Q: What does r2SCAN give for an In atom (bonded to 6 O; to 5 O without the defect; 3.63 Å from the defect) at an O vacancy (charge +2; the missing O was bonded to 5 Zn; nearest metals Zn at 2.0 Å, Zn at 2.1 Å, Zn at 2.1 Å, Zn at 2.5 Å and Zn at 2.5 Å) in amorphous In-Zn oxide (In:Zn = 1:2) (remark: such values missed their lab check, which had only other elements; a learned potential made the glass; includes a lasting rearrangement of the glass)?
A: The quadrupole coupling C_Q of ¹¹⁵In is -104 MHz and the field-gradient asymmetry η is 0.87.

Task: estimate the LAK on r2SCAN geometries result for an In atom (bonded to 5 O; 3.48 Å from the defect) at an O vacancy holding two H (charge 0; as two H on metals; the missing O was bonded to 2 In and 1 Ga; nearest metals In at 1.8 Å, Ga at 2.0 Å, In at 2.9 Å, Zn at 3.1 Å and In at 3.3 Å) in amorphous multicomponent oxide with In, Ga and Zn cations in a mole ratio of 3:1:1 (remark: such values missed their lab check, which had only other elements; a learned potential made the glass; includes a lasting rearrangement of the glass).
Answer: quadrupole coupling C_Q of ¹¹⁵In -205 MHz

Q: What does r2SCAN give for an In atom (bonded to 5 O; 3.34 Å from the defect) at interstitial H (charge -1; as H on metal; nearest metals Ga at 1.7 Å, In at 2.2 Å, In at 2.8 Å, Ga at 2.9 Å and Ga at 3.1 Å) in amorphous InGaO_x (In/Ga = 2/1) (remark: such values missed their lab check, which had only other elements; a learned potential made the glass; the structure isn't a minimum in HSE06; usually not the lowest form at this charge)?
A: The quadrupole coupling C_Q of ¹¹⁵In is 185 MHz and the field-gradient asymmetry η is 0.84.

Q: What does HSE06 on r2SCAN geometries give for an In atom (bonded to 6 O at 2.10 to 2.32 Å) in amorphous InGaO_x (In/Ga = 3/1) (sample 8, generated by quenching, no defect introduced) (remark: such values missed their lab check, which had only other elements; a learned potential made the glass)?
A: The quadrupole coupling C_Q of ¹¹⁵In is 192 MHz.